Simulation summary

r2SCAN+rVV10 predicts that tetragonal SrCuAsF in P4/nmm, no. 129 has a density of states within about 0.2 eV of the Fermi energy of 0.352 states/eV per atom.